First-principles data

| compound | space group | case | theory | remark | result |
|---|---|---|---|---|---|
| 4H-silicon carbide | No. 186 | Au atom occupying a Si lattice site, 4H polytype, hexagonal (h) Si site, charge -1, 2 unpaired electrons | DFT-HSE06 | its small supercell probably lowers the symmetry; from a small supercell, whose images affect the defect strongly | minimum gold–carbon separation r_min 2.12 Å; gold–carbon separation for the 2nd through 4th closest neighboring carbon atoms 2.12 Å |
| diamond cubic Si | Fd-3m | Sb on Si's site, charge +1, no free-carrier scattering | PBEsol (partly with r2SCAN force constants) + T-matrix and Boltzmann transport | the same calculation in r2SCAN missed its lab check on dopants that give free carriers | concentration of defects at which the phonon thermal conductivity at 300 K falls by 10% 3.6e+18 per cm³; concentration of defects at which the phonon thermal conductivity at 300 K falls by 50% 9.1e+19 per cm³ |
| nickel | No. 225 | substitutional Nb atom | RPBE | this method missed its lab check | isotropic elastic dipole (positive for lattice expansion) 7.1 eV |
| amorphous InGaZnO4 | - | H atom (neighbours In at 1.81 Å (which has 4 O), In at 1.98 Å (3 O); nearest O at 2.94 and 3.11 Å) at an O vacancy holding one H (charge 0; as H on metal; the missing O was bonded to 2 In and 1 Zn; nearest metals In at 1.9 Å, In at 2.2 Å, Zn at 2.4 Å, Ga at 3.4 Å and Ga at 3.6 Å) | DFT-r2SCAN | not checked against measurements; a learned potential made the glass; it may ionize in a larger cell; this form is never the stable one in HSE06 | isotropic hyperfine coupling a_iso(¹H) 41.7 MHz; smallest-magnitude eigenvalue of the ¹H hyperfine matrix 33.6 MHz; principal value of A(¹H) with the second-largest magnitude 34.3 MHz; principal value of A(¹H) with the largest magnitude 57.1 MHz |
| Ni(CH3CH(CH3)NC(CH3)NC(CH3)CH3) adsorbed on Ni-terminated δ-Ni2Si(100) (axes b < a < c) | - | - | r2SCAN+rVV10//rev-vdW-DF2 | the same calculation in rev-vdW-DF2 missed its lab check | formation energy (reference phases: Ni(s), CH4(g), NH3(g), H2(g)) 6.13 eV |
| bare tungsten(110) | - | reaction HfCl4 → HfCl3* + Cl* at a full inhibitor layer of 1-hexene (bound by BuCHCH2 → C6H11* + ½ H2; 3.4 per nm²), less one molecule per cell,, 1.48 nm² cell, gas at 10 Pa | transition-state theory on r2SCAN+rVV10 | not checked against measurements; from a constrained structure, not a true saddle; the inhibitors move aside, over an unknown barrier; the top may be a constrained point on the way into the layer; with estimated vibrations | Arrhenius activation energy of the reaction from the adsorbed state at 250 °C 0.09 eV; log10 of the pre-exponential factor for the reaction from the adsorbed state in s⁻¹ at 250 °C 12.1; log10(k/s⁻¹) from the adsorbed state at 250 °C 11.3; common logarithm of the rate coefficient for the reverse process (per second) at 250 °C 4.1; log₁₀ of the forward reaction rate per surface site (s⁻¹) at 250 °C, back reaction ignored 3.8 |
| a shorted capacitor of tetragonal (P4mm) BaTiO3 (001) between TiN(001) electrodes | - | 16 cation planes thick, ending in TiO2 below and BaO above, rock-salt TiN strained to fit the film, abrupt single-domain model, at the top electrode | PBEsol on r2SCAN+rVV10 geometries | the same calculation in r2SCAN+rVV10 missed its lab check; the electrode is strained by up to 6.1%; carriers spilled into the film in r2SCAN+rVV10, so barriers and fields reflect a pinned band edge, not the interface; rough, as the potential in the film isn't linear; includes any change in the interface's bonding | n-type SBH difference between polarization states (away from minus toward the electrode) -0.29 eV |
| bare Mo(110) versus amorphous SiO2 with 4.1 OH per nm² | - | initial uptake of pentakis(dimethylamido)tantalum with no inhibitor, precursor at 10 Pa | transition-state theory on rev-vdW-DF2//r2SCAN+rVV10 (no better than guessing on published processes) | this method missed its lab check on sticking probabilities; first steps on ideal surfaces, not a film's selectivity; one patch of a glass that a learned potential made; the slab has a lower form; this approach missed its lab check on selectivity; uptake on Mo(110) may be too high | log10 of the uptake rate ratio of Mo(110) to SiO2 at 150 °C 0.0; log10 of the uptake rate ratio of Mo(110) to SiO2 at 250 °C 0.0; log10 of the uptake rate ratio of Mo(110) to SiO2 at 350 °C 0.0 |
| the gas-phase dissociative electron attachment e⁻ + SnBrI2 → SnBrI + I⁻ | - | - | CCSD(T)//ωB97X-D3(BJ) | not checked against measurements | Eth (thermochemical, 0 K) -2.07 eV |
| rhombohedral yttrium oxyfluoride | No. 166 | In atom occupying an Y lattice site, with the pure elements as reservoirs | r2SCAN with HSE06 band edges | not checked against measurements | defect formation enthalpy with the Fermi energy at midgap 6.08 eV; thermodynamically stable charge state at EF = E_VBM + Eg/2 0.00 e |
| SiO2 (amorphous, surface OH: 4.1 nm⁻²) | - | band of the symmetric N-C stretch of CH3 bonded to N (mixed with the rock of CH3 bonded to N; one mode per cell) at the reacting site after the step O-H* + SiMe3(NMe2) → O-SiMe2(NMe2)* + CH4, 1.5 nm² cell | rev-vdW-DF2 | one small patch, and a learned potential made the glass; the product may have lower forms | mean bond length ⟨r⟩ of the stretching bonds 1.479 Å |
| bare, unpassivated (100) TiN | - | C atom (bonded to N and 2 C; 3.3 Å above the adsorbate-free surface's top heavy atom) of intact adsorbed benzotriazole, coverage 0.86 per nm² | r2SCAN ΔSCF on r2SCAN+rVV10 geometries | its lab check passed, but had no case like this | C 1s binding energy (referenced to the Fermi level, calibrated to one measured line) 286.06 eV |